Calculated properties

low-density non-crystalline InGaZnO₄ (mass density 5.53 g/cm³), O atom (of a hydroxyl; neighbours In at 2.19 Å (which has 6 O), In at 2.20 Å (6 O); H at 0.965 Å; 0.97 Å from the defect) at interstitial H (charge +1; as a hydroxyl; nearest metals In at 2.7 Å, In at 2.7 Å, Ga at 2.9 Å, In at 3.6 Å and Ga at 4.0 Å), 1 eV line broadening, absolute energy scale set by the measured peak of ZnO / r²SCAN with half a core hole (remark: such values missed their lab check; a learned potential made the glass) / O K-edge XANES onset energy at σ = 0.25 Mb 532.71 eV / centroid energy of the O K-edge absorption spectrum between 528 and 548 eV 539.79 eV / energy of the 1st of 3 peaks in the oxygen K-edge X-ray absorption spectrum 535.6 eV / O K-edge XAS peak position (peak 2 of 3) 540.1 eV / position of the 3rd of 3 oxygen K-edge X-ray absorption peaks 544.6 eV
amorphous indium gallium zinc oxide with an atomic ratio of In:Ga:Zn = 1:1:4, O atom (of a hydroxyl; neighbours Zn at 2.00 Å (which has 4 O), Zn at 2.03 Å (4 O), Zn at 2.08 Å (6 O); H at 1.002 Å; 1.0 Å from the defect) at interstitial H (charge +1; as a hydroxyl; nearest metals Zn at 2.4 Å, Zn at 2.4 Å, Zn at 2.5 Å, Zn at 2.7 Å and Zn at 2.8 Å), 1 eV line broadening, absolute energy scale set by the measured peak of ZnO / r²SCAN with a full core hole (remark: such values missed their lab check; a learned potential made the glass) / O K-edge XANES onset energy at σ = 0.25 Mb 533.55 eV / centroid energy of the O K-edge absorption spectrum between 528 and 548 eV 539.68 eV / energy of the 1st of 2 peaks in the oxygen K-edge X-ray absorption spectrum 539.2 eV / O K-edge XAS peak position (peak 2 of 2) 545.9 eV
amorphous indium gallium zinc oxide with an atomic ratio of In:Ga:Zn = 2:1:2, O atom (neighbours Ga at 1.84 Å (which has 4 O), Ga at 1.90 Å (5 O), Zn at 1.96 Å (5 O)), quenched, defect-free, sample ID 3, 1 eV broadening applied, energy calibrant: measured ZnO peak / r²SCAN with half a core hole (remark: such values missed their lab check; a learned potential made the glass) / O K-edge XANES onset energy at σ = 0.25 Mb 532.83 eV / centroid energy of the O K-edge absorption spectrum between 528 and 548 eV 539.25 eV / energy of the 1st of 3 peaks in the oxygen K-edge X-ray absorption spectrum 534.8 eV / O K-edge XAS peak position (peak 2 of 3) 540.0 eV / position of the 3rd of 3 oxygen K-edge X-ray absorption peaks 545.4 eV
amorphous In-Zn oxide (In:Zn = 1:3), random O atom, defect-free / r²SCAN with a full core hole (remark: such values missed their lab check; a learned potential made the glass) / onset energy E_onset of the O K absorption edge at 0.25 Mb (average of 32 site values, 1 eV broadening, calibrated against the measured ZnO peak) 531.87 eV / oxygen K-edge X-ray absorption threshold, lowest of 32 sites, taken where the cross section reaches 0.25 Mb with 1 eV broadening and calibration against the measured peak of ZnO 531.15 eV / O K-edge onset (σ = 0.25 Mb, 1 eV broadening, calibrated to expt. ZnO peak, max. of 32 sites) 532.41 eV / O K-edge onset std. dev. (1σ, 32 sites) 0.29 eV / O K-edge absorption onset averaged over the 6 sites bonded to 2 In and 2 Zn (0.25 Mb threshold, 1 eV broadening, calibrated to the measured ZnO peak) 531.84 eV / O K-edge absorption onset averaged over the 3 sites bonded to 3 In and 1 Zn (0.25 Mb threshold, 1 eV broadening, calibrated to the measured ZnO peak) 531.73 eV
amorphous indium gallium zinc oxide with an atomic ratio of In:Ga:Zn = 5:1:3, O atom (neighbours Ga at 1.83 Å (which has 4 O), Zn at 1.92 Å (4 O), In at 2.12 Å (5 O)), quenched, defect-free, sample ID 2, 1 eV broadening applied, energy calibrant: measured ZnO peak / r²SCAN with a full core hole (remark: such values missed their lab check; a learned potential made the glass) / O K-edge XANES onset energy at σ = 0.25 Mb 531.99 eV / centroid energy of the O K-edge absorption spectrum between 528 and 548 eV 538.71 eV / energy of the 1st of 3 peaks in the oxygen K-edge X-ray absorption spectrum 535.9 eV / O K-edge XAS peak position (peak 2 of 3) 538.5 eV / position of the 3rd of 3 oxygen K-edge X-ray absorption peaks 545.7 eV
Ga₂O₃ with an amorphous structure, O atom (neighbours Ga at 1.86 Å (which has 4 O), Ga at 1.88 Å (4 O), Ga at 1.94 Å (6 O)), quenched, defect-free, sample ID 2, 1 eV broadening applied, energy calibrant: measured ZnO peak / r²SCAN with half a core hole (remark: such values missed their lab check; a learned potential made the glass) / O K-edge XANES onset energy at σ = 0.25 Mb 533.13 eV / centroid energy of the O K-edge absorption spectrum between 528 and 548 eV 539.38 eV / energy of the 1st of 3 peaks in the oxygen K-edge X-ray absorption spectrum 536.2 eV / O K-edge XAS peak position (peak 2 of 3) 538.5 eV / position of the 3rd of 3 oxygen K-edge X-ray absorption peaks 546.8 eV
amorphous indium gallium zinc oxide with an atomic ratio of In:Ga:Zn = 2:1:1, random O atom, pristine / r²SCAN with a full core hole (remark: such values missed their lab check; a learned potential made the glass) / onset energy E_onset of the O K absorption edge at 0.25 Mb (average of 32 site values, 1 eV broadening, calibrated against the measured ZnO peak) 531.70 eV / oxygen K-edge X-ray absorption threshold, lowest of 32 sites, taken where the cross section reaches 0.25 Mb with 1 eV broadening and calibration against the measured peak of ZnO 530.88 eV / O K-edge onset (σ = 0.25 Mb, 1 eV broadening, calibrated to expt. ZnO peak, max. of 32 sites) 532.62 eV / O K-edge onset std. dev. (1σ, 32 sites) 0.43 eV / O K-edge absorption onset averaged over the 4 sites bonded to 2 In and 1 Ga (0.25 Mb threshold, 1 eV broadening, calibrated to the measured ZnO peak) 531.74 eV / O K-edge XAS leading-edge position at a cross section of 0.25 Mb, averaged across the 4 absorbing atoms each bonded to 2 In, 1 Ga and 1 Zn, with 1 eV broadening and energies calibrated to the measured ZnO peak 531.90 eV
amorphous indium gallium zinc oxide with an atomic ratio of In:Ga:Zn = 4:1:1, O atom (neighbours Zn at 2.01 Å (which has 4 O), In at 2.16 Å (6 O), In at 2.17 Å (7 O), In at 2.44 Å (6 O)), quenched, defect-free, sample ID 4, 1 eV broadening applied, energy calibrant: measured ZnO peak / LAK with a full core hole on r²SCAN geometries (remark: such values missed their lab check; a learned potential made the glass) / O K-edge XANES onset energy at σ = 0.25 Mb 531.35 eV / centroid energy of the O K-edge absorption spectrum between 528 and 548 eV 538.43 eV / energy of the 1st of 3 peaks in the oxygen K-edge X-ray absorption spectrum 533.2 eV / O K-edge XAS peak position (peak 2 of 3) 539.5 eV / position of the 3rd of 3 oxygen K-edge X-ray absorption peaks 544.9 eV
amorphous indium gallium zinc oxide with an atomic ratio of In:Ga:Zn = 5:1:6, O atom (neighbours In at 2.10 Å (which has 4 O), Zn at 2.14 Å (5 O), In at 2.16 Å (5 O), Zn at 2.24 Å (5 O)), quenched, defect-free, sample ID 2, 1 eV broadening applied, energy calibrant: measured ZnO peak / LAK with a full core hole on r²SCAN geometries (remark: such values missed their lab check; a learned potential made the glass) / O K-edge XANES onset energy at σ = 0.25 Mb 531.21 eV / centroid energy of the O K-edge absorption spectrum between 528 and 548 eV 537.93 eV / energy of the 1st of 2 peaks in the oxygen K-edge X-ray absorption spectrum 533.6 eV / O K-edge XAS peak position (peak 2 of 2) 537.6 eV
amorphous In-Ga-Zn oxide (In:Ga:Zn = 1:3:6), O atom (neighbours Ga at 1.88 Å (which has 4 O), Zn at 2.02 Å (4 O), Zn at 2.03 Å (5 O), Zn at 2.05 Å (4 O)), defect-free, quenched sample 2, 1 eV broadening, energy scale calibrated to ZnO's measured peak / LAK with a full core hole on r²SCAN geometries (remark: such values missed their lab check; a learned potential made the glass) / O K-edge XANES onset energy at σ = 0.25 Mb 532.62 eV / centroid energy of the O K-edge absorption spectrum between 528 and 548 eV 538.80 eV / energy of the 1st of 3 peaks in the oxygen K-edge X-ray absorption spectrum 534.5 eV / O K-edge XAS peak position (peak 2 of 3) 536.0 eV / position of the 3rd of 3 oxygen K-edge X-ray absorption peaks 546.0 eV
amorphous In-Ga oxide (In:Ga = 3:1), O atom (of a hydroxyl; neighbours In at 2.13 Å (which has 6 O), In at 2.27 Å (6 O), In at 2.30 Å (6 O); H at 1.003 Å; 1.0 Å from the defect) at interstitial H (charge +1; as a hydroxyl; nearest metals In at 2.5 Å, In at 2.7 Å, In at 2.7 Å, In at 2.9 Å and In at 3.0 Å), 1 eV broadening, energy scale calibrated to ZnO's measured peak / r²SCAN with half a core hole (remark: such values missed their lab check; a learned potential made the glass; includes a lasting rearrangement of the glass) / O K-edge XANES onset energy at σ = 0.25 Mb 533.65 eV / centroid energy of the O K-edge absorption spectrum between 528 and 548 eV 539.81 eV / energy of the 1st of 2 peaks in the oxygen K-edge X-ray absorption spectrum 535.2 eV / O K-edge XAS peak position (peak 2 of 2) 540.6 eV
amorphous indium zinc oxide with an atomic In:Zn ratio of 1:1, O atom (neighbours Zn at 2.01 Å (which has 4 O), Zn at 2.05 Å (4 O), In at 2.18 Å (6 O), In at 2.19 Å (6 O)), quenched, defect-free, sample ID 1, 1 eV broadening applied, energy calibrant: measured ZnO peak / LAK with a full core hole on r²SCAN geometries (remark: such values missed their lab check; a learned potential made the glass) / O K-edge XANES onset energy at σ = 0.25 Mb 531.65 eV / centroid energy of the O K-edge absorption spectrum between 528 and 548 eV 538.38 eV / energy of the 1st of 2 peaks in the oxygen K-edge X-ray absorption spectrum 533.1 eV / O K-edge XAS peak position (peak 2 of 2) 537.1 eV
amorphous In-Ga-Zn oxide (In:Ga:Zn = 3:1:2), O atom (neighbours Zn at 1.90 Å (which has 4 O), In at 2.15 Å (5 O), In at 2.17 Å (6 O), In at 2.35 Å (6 O)), defect-free, quenched sample 3, 1 eV broadening, energy scale calibrated to ZnO's measured peak / LAK with a full core hole on r²SCAN geometries (remark: such values missed their lab check; a learned potential made the glass) / O K-edge XANES onset energy at σ = 0.25 Mb 532.01 eV / centroid energy of the O K-edge absorption spectrum between 528 and 548 eV 538.14 eV / energy of the 1st of 2 peaks in the oxygen K-edge X-ray absorption spectrum 533.6 eV / O K-edge XAS peak position (peak 2 of 2) 537.6 eV
amorphous indium gallium zinc oxide with an atomic ratio of In:Ga:Zn = 1:2:1, O atom (neighbours Ga at 1.89 Å (which has 4 O), Ga at 1.91 Å (5 O), Zn at 2.14 Å (4 O), In at 2.29 Å (6 O)), quenched, defect-free, sample ID 3, 1 eV broadening applied, energy calibrant: measured ZnO peak / r²SCAN with a full core hole (remark: such values missed their lab check; a learned potential made the glass) / O K-edge XANES onset energy at σ = 0.25 Mb 532.83 eV / centroid energy of the O K-edge absorption spectrum between 528 and 548 eV 538.70 eV / energy of the 1st of 4 peaks in the oxygen K-edge X-ray absorption spectrum 534.8 eV / O K-edge XAS peak position (peak 2 of 4) 538.7 eV / position of the 3rd of 4 oxygen K-edge X-ray absorption peaks 540.7 eV / oxygen K-edge absorption peak energy (4th of 4 peaks) 544.1 eV
amorphous indium gallium oxide with an atomic In:Ga ratio of 1:1, O atom (neighbours Ga at 1.97 Å (which has 5 O), In at 2.10 Å (5 O), In at 2.29 Å (5 O), In at 2.33 Å (5 O)), defect-free quenched model 1 in its rearranged, lower-energy state, convolved with a 1 eV broadening function, energy axis calibrated on the observed ZnO peak / LAK with a full core hole on r²SCAN geometries (remark: such values missed their lab check; a learned potential made the glass) / O K-edge XANES onset energy at σ = 0.25 Mb 531.70 eV / centroid energy of the O K-edge absorption spectrum between 528 and 548 eV 538.35 eV / energy of the 1st of 4 peaks in the oxygen K-edge X-ray absorption spectrum 532.9 eV / O K-edge XAS peak position (peak 2 of 4) 534.9 eV / position of the 3rd of 4 oxygen K-edge X-ray absorption peaks 537.0 eV / oxygen K-edge absorption peak energy (4th of 4 peaks) 539.5 eV
amorphous indium gallium zinc oxide with an atomic ratio of In:Ga:Zn = 3:1:1, O atom (neighbours Ga at 1.87 Å (which has 4 O), Zn at 1.92 Å (4 O), In at 2.10 Å (5 O), Zn at 2.31 Å (4 O)), quenched, defect-free, sample ID 3, 1 eV broadening applied, energy calibrant: measured ZnO peak / r²SCAN with half a core hole (remark: such values missed their lab check; a learned potential made the glass) / O K-edge XANES onset energy at σ = 0.25 Mb 532.24 eV / centroid energy of the O K-edge absorption spectrum between 528 and 548 eV 539.05 eV / energy of the 1st of 3 peaks in the oxygen K-edge X-ray absorption spectrum 534.9 eV / O K-edge XAS peak position (peak 2 of 3) 537.7 eV / position of the 3rd of 3 oxygen K-edge X-ray absorption peaks 546.9 eV